Ru (Fm-3m) | LDA (VWN) (remark: doubtful: it includes the strain energy of another functional's geometry) | energy relative to hcp: 118.9 meV atom⁻¹